underdense amorphous InGaZnO₄ of density 5.53 g/cm³, In atom (with a share of the trapped electrons; neighbours O at 2.08, 2.09 and 2.13 Å; nearest metal In at 2.81 Å; 4.34 Å from the defect) at interstitial H (charge -1; as a hydroxyl; nearest metals Zn at 2.3 Å, In at 2.5 Å, In at 2.6 Å, In at 3.0 Å and Ga at 3.5 Å) by r2SCAN (remark: not checked against measurements; a learned potential made the glass; metals trap two of the electrons, and in HSE06 such forms are almost never as stable as charge +1; includes a lasting rearrangement of the glass; without the cell's charged background, about 0.2 eV higher per unit of positive charge; with the core hole its sign may differ) => In 1s binding energy shift in the initial-state approximation, relative to the In mean in the pristine film -0.10 eV, initial-state In 1s core-level binding energy shift relative to the same atom in the defect-free structure 0.17 eV
amorphous SiO2 with 4.1 OH per nm², etch step (*O)3SiF + CF2(g) → (*O)2SiF-CF2-*O (CF2 inserting into the Si-O back bond), at a site with one Si that starts bonded to F at 1.56, O at 1.61, O at 1.62 and O at 1.63 Å, whose 1.61 Å bond breaks, 1.45 nm² cell by HSE06-D3(BJ)//r²SCAN+rVV10 with a ωB97M-V cluster correction (remark: r2SCAN+rVV10 missed its lab check on barriers; one patch of a glass that a learned potential made; one site of one small amorphous model; the surface is metastable, as it has a lower form) => reaction barrier measured from the adsorbed initial state 0.79 eV, saddle-point energy relative to the separated-reactant asymptote 0.41 eV, backward activation energy Ea,b 0.85 eV